Simulation summary

We ran r2SCAN meta-GGA on the (11-20) surface of rhombohedral MgSc2Au4In in R-3m (4.7 Å film) and found that its work function Φ is 4.14 eV.

When the (100) surface of monoclinic Sr2Ir2Sn in C2/c (9.9 Å film) is calculated with DFT (PBEsol), the surface formation energy is 1.35 J m-2.